amorphous InGaO_x (In/Ga = 2/1), O atom (bonded to 3 In and 1 Ga at 2.00 to 2.17 Å), defect-free quenched configuration #5 | r2SCAN with semicore states (remark: such values missed their lab check; a learned potential made the glass; the sign means little, as η is near 1) | ¹⁷O QCC (C_Q): 2.15 MHz
diffusion of the pair of substitutional Al and a vacancy on Ni sites in bulk MnP-type NiSi | r2SCAN (remark: not checked against measurements; a path might leave an antisite behind) | energy barrier for migration: 2.23 eV
CuInP2S6-type monolayer of AgLaP2S6, antipolar stripe order, every second row of cells reversed, lattice of the polar phase | LDA (remark: not checked against measurements) | relative energy (polar phase taken as zero): 18 meV per 10-atom cell
ZrSi2 (zirconium disilicide) (space group Cmcm), Mo interstitial migration, cell edges c, a, b in order of increasing length | optB86b-vdW on r2SCAN geometries (remark: not checked against measurements) | barrier to migration parallel to the (010) plane: 3.09 eV | upper bound on the 3D migration barrier: 5.30 eV | highest saddle-point energy along the Mo diffusion path relative to bulk Mo: 4.60 eV
non-crystalline In–Ga–Zn oxide with [In]:[Ga]:[Zn] = 2:3:1, O atom (bonded to 3 In and 1 Ga; to 2 In and 1 Ga without the defect; 3.34 Å from the defect) at interstitial H (charge -1; as a hydroxyl; nearest metals Ga at 2.3 Å, In at 2.8 Å, In at 2.8 Å, In at 2.9 Å and Ga at 2.9 Å) | r2SCAN (remark: such values missed their lab check; a learned potential made the glass; metals trap two of the electrons, and in HSE06 such forms are almost never as stable as charge +1; includes a lasting rearrangement of the glass) | ¹⁷O QCC (C_Q): 2.14 MHz | EFG tensor asymmetry: 0.66
added hydrogen atom in amorphous W2C, single-cell value, strongest binding site, W neighbor distances 1.86/1.86/1.89 Å, w/o ZPE | PBEsol on rescaled r2SCAN geometries (remark: not checked against measurements; a learned potential made the glass) | solution energy per atom at the most stable site relative to H2 gas: -0.38 eV
Zr2Al2O7 in the amorphous state, reaction Zr-O + HCl → Zr-Cl + H-O of one molecule with one Zr-O bond, at a single 2.17 Å bond chosen to give a low transition state and a low product, with the attacked Zr bonded to 7 O and the departing O bonded to 1 Al and 2 Zr at 99° and 138° to the bond | PBE0-D3(BJ) on r2SCAN+rVV10 geometries (remark: the same calculation in r2SCAN+rVV10 missed its lab check on reaction energies; a learned potential made the glass; other bonds change too; the search is unsure in glasses with a metal; the molecule falls apart with no barrier; the attacked bond doesn't fully break) | energy of reaction from the separated gas molecule and glass, negative when energetically favored: -0.53 eV
β-Si3N4(0001) with 6.0 surface NH2 and 6.0 surface NH species per square nanometre, reaction N-SiH2(NEt2)* + NH2 → N-SiH(NH2)(NEt2)* + H (ligand's substitution by a radical; following N-H* + SiH2(NEt2)2 → N-SiH2(NEt2)* + HNEt2; the grafted Si is bonded to one NH of the surface), lateral cell area of 1.50 nm² | transition-state theory on HSE06-D3(BJ)//r2SCAN+rVV10 (remark: not checked against measurements; a barrierless path may exist; a higher saddle may lie on the way; a lower path may exist; an electron probably moves on adsorption; the surface has already gained unpaired spins) | log10(k/s⁻¹) from the adsorbed state at 100 °C: 5.9 | log10(k/s⁻¹) from the adsorbed state at 200 °C: 7.5 | log10(k/s⁻¹) from the adsorbed state at 300 °C: 8.5 | log10(k/s⁻¹) from the adsorbed state at 400 °C: 9.2
Hf-doped GaAs (F-43m, 6.9×10²⁰ cm⁻³, 3.12% of Ga sites substituted), periodically doped with neutral impurities, r2SCAN cell parameters from before doping, excluding SOC | LAK on r2SCAN geometries (remark: the same calculation in HSE06 missed its lab check) | calculated dopant-induced band-gap change ΔEg between host-derived band edges: 0.130 eV
baddeleyite (zirconia), H–Cl complex (H_i–Cl_O), charge -1, spin 1/2, on the O site with 3 Zr at a mean 2.09 Å, about C1 symmetry, nucleus: Zr with 6 O at 2.12 to 2.30 Å and 1 Cl at 2.47 Å, with the most spin | PBEsol on HSE06 geometries (remark: hardly checked against measurements for such a metal; the orbital term is left out, and may be large; the isotropic part lacks core polarization) | ⁹¹Zr dipolar hyperfine term T (A∥ = a_iso + 2T): 9.07 MHz
non-crystalline In–Ga–Zn oxide with [In]:[Ga]:[Zn] = 3:2:1, Zn atom (bonded to 4 O; 2.69 Å from the defect) at an O vacancy (charge +2; the missing O was bonded to 1 In, 1 Ga and 1 Zn; nearest metals In at 2.2 Å, Ga at 2.5 Å, Zn at 2.7 Å, Zn at 2.7 Å and In at 3.5 Å) | r2SCAN (remark: not checked against measurements; a learned potential made the glass; without the cell's charged background, about 0.2 eV higher per unit of positive charge; with the core hole its sign may differ) | initial-state Zn 1s core-level binding energy shift relative to the Zn average in the defect-free film: -0.01 eV | Zn 1s binding energy shift without final-state effects, relative to the same atom in the absence of the defect: 0.14 eV
cassiterite (tin dioxide), Sr dopant on a Sn site | DD-RSH-CAM | emission FWHM at room temperature for electron capture in charge state 0: 0.70 eV
Si(111) with a single chlorine atom chemisorbed on each first-layer silicon atom, etch step (*Si)3SiCl + H2O(g) → (*Si)3Si(OH) + HCl(g) (H2O replacing Cl), 1.15 nm² slab model | transition-state theory on HSE06-D3(BJ)//r2SCAN+rVV10 with a ωB97M-V cluster correction (remark: r2SCAN+rVV10 missed its lab check on barriers) | decadic logarithm of the barrier-crossing frequency per vacant site in s⁻¹ from the gas at 1 Torr and 25 °C: -16.7 | decadic logarithm of the barrier-crossing frequency per vacant site in s⁻¹ from the gas at 1 Torr and 250 °C: -8.9 | decadic logarithm of the barrier-crossing frequency per vacant site in s⁻¹ from the gas at 1 Torr and 600 °C: -4.7
CoSi2 (cobalt disilicide) (space group Fm-3m), bound B–vacancy pair, with the vacancy on the Co site,, B with 8 Si neighbors, incl. vacancy formation, μ_B from α-B, μ_Co from elemental Co | PBEsol on rescaled r2SCAN geometries (remark: not checked against measurements) | solution energy without ZPE correction: 1.64 eV
Al2Ca (space group Fd-3m), interstitial O next to a vacancy of Ca | PBEsol + defect scattering theory (remark: not checked against measurements) | dilute-limit defect resistivity per at.%: 15.9 μΩ cm per at.%
the aqueous oxidation of the Si-Si bond of SiF3-SiH2PH2 (a cluster model of phosphorus-doped silicon) by HO2⁻, 3 further explicit waters, etchant at 1 mol/L, multistep oxidation | DLPNO-CCSD(T)/CBS//B3LYP-D4 plus ωB97M-V/SMD solvation (remark: this method missed its lab check) | effective activation Gibbs energy at 25 °C (maximum rise above the lowest preceding minimum, reactants included): 22.5 kJ mol⁻¹ | log10 of the Eyring rate constant per bond (s⁻¹) at 25 °C and 1 M etchant: 8.8
InP (space group F-43m), ordered alloy with Sn on 1 of 8 In sites, neutral In7SnP8 cell of symmetry F-43m, in shear on (111) along [11-2], other stresses relaxed | r2SCAN (remark: on a k-mesh that may miss the band edges) | calculated E_LUMO − E_HOMO (shear strain = 38.5%, zero if carrier-doped by the guest): 0.00 eV | calculated E_LUMO − E_HOMO (shear strain = 42%, zero if carrier-doped by the guest): 0.00 eV | calculated E_LUMO − E_HOMO (shear strain = 45.5%, zero if carrier-doped by the guest): 0.00 eV | calculated E_LUMO − E_HOMO (shear strain = 47.2%, zero if carrier-doped by the guest): 0.00 eV | calculated E_LUMO − E_HOMO (shear strain = 49%, zero if carrier-doped by the guest): 0.00 eV
ordered Mg0.25Zn0.75Se (space group P-43m), Ta dopant on a Mg site, ordered alloy | DD-RSH-CAM | emission FWHM at room temperature for electron capture in charge state +2: 0.31 eV
C2H6 adsorbed at aminated monoclinic HfO2(001) (bridging NH2: 3.8 nm⁻², bridging OH: 3.8 nm⁻²), adsorbed without dissociation, 0.95/nm² | ωB97M-V//r2SCAN+rVV10 (remark: not checked against measurements; the surface is metastable, as it has a lower form) | adsorbate binding energy Eb (more negative = stronger binding): -0.35 eV
free-standing (100) slab of polar orthorhombic (Pca21) Hf0.5Zr0.5O2 with 6 cation layers, polar axis ∥ c, Hf–Zr alternating planes, 1×2 cell, bare, 2 La on Hf and 1 V_O per 51 Å² cell, dopants one cation layer beneath the surface at the lower-vacuum-level face (as found before doping) | r2SCAN+rVV10 (remark: not checked against measurements) | mean bond-vector displacement upon doping in cation plane 1, counted from the undoped film's higher-vacuum-level face: 0.01 Å | mean bond-vector displacement upon doping in cation plane 2, counted from the undoped film's higher-vacuum-level face: 0.02 Å | mean bond-vector displacement upon doping in cation plane 3, counted from the undoped film's higher-vacuum-level face: 0.04 Å | mean bond-vector displacement upon doping in cation plane 4, counted from the undoped film's higher-vacuum-level face: 0.14 Å | mean bond-vector displacement upon doping in cation plane 5, counted from the undoped film's higher-vacuum-level face: 0.51 Å | mean bond-vector displacement upon doping in cation plane 6, counted from the undoped film's higher-vacuum-level face: 0.60 Å
amorphous In-Ga-Zn oxide (In:Ga:Zn = 1:3:2), Ga atom (bonded to 6 O; to 5 O without the defect; 2.44 Å from the defect) at interstitial H (charge -1; as a hydroxyl; nearest metals Zn at 2.4 Å, Ga at 2.4 Å, In at 2.7 Å, Zn at 2.8 Å and Zn at 2.8 Å) | r2SCAN (remark: not checked against measurements; a learned potential made the glass; metals trap two of the electrons, and in HSE06 such forms are almost never as stable as charge +1; without the cell's charged background, about 0.2 eV higher per unit of positive charge; with the core hole its sign may differ) | initial-state Ga 1s core-level binding energy shift relative to the Ga average in the defect-free film: -0.32 eV | Ga 1s binding energy shift without final-state effects, relative to the same atom in the absence of the defect: -0.33 eV
rhombohedral perovskite lanthanum aluminate, Sn dopant on an Al site, ground-state configuration in each charge state | HSE06 (remark: rough, as the host's stress is far from linear; not checked against measurements) | shift of the defect formation energy on -1.5% hydrostatic volume change, q = +1, Fermi level pinned at the valence band maximum: 258 meV | shift of the defect formation energy on +1.5% hydrostatic volume change, q = +1, Fermi level pinned at the valence band maximum: -246 meV | formation enthalpy change of the defect in charge state +1 with +2% equibiaxial strain in the (001) plane, Fermi energy at the valence-band edge: -442 meV | strain-induced shift in formation energy for the lowest-energy defect orientation, uniaxial stress along [100], -1% strain, q = +1, EF = E_VBM: 139 meV | strain-induced shift in formation energy for the lowest-energy defect orientation, uniaxial stress along [100], +1% strain, q = +1, EF = E_VBM: -32 meV
bare TiN(100), ordered monolayer of the sulfonic acid C4H10O3S (R-SO3H → RSO3* + ½ H2, R = butyl), 3.2 molecules per nm², 2 per cell | rev-vdW-DF2 (remark: not checked against measurements) | reaction energy per molecule relative to the uncoated surface and gas-phase molecules (negative = favorable): -2.95 eV | grafting energy per unit area from the vapour onto the ungrafted surface (negative = favourable): -9.5 eV/nm² | substrate workfunction (WF) before SAM deposition: 3.19 eV
interfacial diffusion of Sn at the Cu(111)/Ti(0001) coincidence interface, domain matching at 4:3 surface unit cells, 30° twist, Ti carrying strains of -0.6% and -0.6% | r2SCAN (remark: this method missed its lab check; an idealized interface; may depend on the cell's width) | Q ∥ [-101] (incl. any defect formation): 1.13 eV | Q ∥ [1-21] (incl. any defect formation): 1.13 eV | activation energy in the easiest direction minus the bulk value: -0.55 eV | activation enthalpy of s·δ·Dgb relative to volume diffusion, lowest-energy direction: -0.80 eV
bare Pt(111), surface Pt atom (bonded to H and 9 Pt; 0.1 Å above the adsorbate-free surface's top heavy atom; one of 3 alike) beside the adsorbed product of the step OMe* → H2C=O* + H* (earlier: OMe is adsorbed alone), coverage 0.94 per nm² | r2SCAN ΔSCF on r2SCAN+rVV10 geometries (remark: the program warned about the relaxation's electronic state; the product may have lower forms) | BE(Pt 4f7/2) relative to the Fermi edge with single-line experimental calibration: 70.91 eV | Pt 4f7/2 CLS relative to the substrate component: -0.15 eV | Pt 4f7/2 CLS in the initial-state approximation, relative to the substrate peak: -0.35 eV | final-state (screening) contribution to the Pt 4f7/2 binding energy shift from the substrate line: 0.20 eV
wurtzite AlN (space group P63mc), Si on Al's site next to interstitial N, charge -1, spin 1/2, about C1 symmetry, nucleus: N with 1 Si at 1.82 Å and 3 Al at 1.89 to 1.90 Å, 1.82 Å from the atom with the most spin, mean of 2 alike | HSE06 (remark: this charge is never the stable one) | ¹⁴N isotropic hyperfine coupling constant: 45.8 MHz | axial part b of the ¹⁴N hyperfine interaction (A∥ = a_iso + 2b): 3.11 MHz | CQ(¹⁴N): 0.85 MHz | asymmetry parameter of the electric-field-gradient (EFG) tensor: 0.66 | Voronoi spin population of the atom: 0.079 electrons | net s-electron spin within the atom's projector augmented-wave sphere: 0.015 electrons
reaction H2O* + O* → 2 OH* on Al/Cu-terminated θ-CuAl2(101) | rev-vdW-DF2 | O–H distance in the transition state, breaking bond: 1.31 Å | H-O bond length in the transition state (forming bond): 1.15 Å | absolute value of the transition-state imaginary frequency, frozen slab: 208 cm-1 | net atomic Bader charges summed over the adsorbate in the transition state: -1.88 e | E_ZPE(TS) − E_ZPE(IS): -0.08 eV
A-type lanthanum oxide, Zr–F complex (Zr_La–F_O), charge 0, on the O site with 6 La at 2.73 Å, atom: Zr with 5 O at 2.06 to 2.25 Å, part of the defect | HSE06 ΔSCF on r2SCAN geometries (remark: such values missed their lab check, which had only other elements) | Zr 3d BE shift referenced to the zirconium-on-lanthanum defect with charge +1: -2.10 eV
α-cristobalite SiO2(101) with 4.9 single silanols per nm², reaction La-O-H* + Ti(OMe)4 → La-O-Ti(OMe)3* + MeOH (next cycle's ligand exchange; following O-H* + LaCp3 → O-La(C5H5)2* + CpH and then O-La(C5H5)2* + H2O → O-La(C5H5)(OH)* + CpH and then O-La(C5H5)(OH)* + H2O → O-La(OH)2* + CpH; the grafted La is bonded to two O and two OH of the surface), 1.63 nm² cell | r2SCAN+rVV10 (remark: the starting surface has a lower form; charges from the smooth valence density) | Bader charge on the reacting H atom in the transition state: 0.64 e | Bader charge on the reacting Ti atom in the transition state: 2.24 e
gaseous CoCp(CO)(thf), name: carbonyl(cyclopentadienyl)(tetrahydrofuran)cobalt | ωB97X-D3(BJ) (remark: a ground state's spin is unsure) | Co Hirshfeld charge: 0.10 e | net Hirshfeld charge on the C₅H₅ ligand: -0.22 e | Hirshfeld fragment charge of CO: -0.07 e | HPA charge on the THF ligand: 0.19 e | unpaired spin population on cobalt from Hirshfeld analysis: 1.87 | integrated spin density on the cyclopentadienyl moiety (Hirshfeld partitioning): 0.16
bare InN(0001)-2×2 surface with In adatoms, reaction SiH2Cl2(g) → SiH2Cl* + Cl* (dissociative adsorption; SiH2Cl goes to the In adatom and Cl to the In rest atom) at an adatom and the nearest rest atom (bare In and bare In), lateral cell area of 1.30 nm² | r2SCAN+rVV10 (remark: not checked against measurements; its electronic state is in doubt; the path was followed in a higher electronic state) | ΔE_rxn from the separated reactants to the product: -1.84 eV
α-alumina, vacancy–F complex (v_O–F_O), μ_tot(q = +1) = 0 μB, μ_tot(q = 0) = 1 μB, q = +1 in a metastable atomic configuration | r2SCAN (remark: from an extrapolated curve; such values missed their lab check) | ΔE_rel at q = 0, initial geometry q = +1: 1.74 eV | Huang–Rhys factor S for relaxation in charge state 0 from the geometry of charge state +1: 36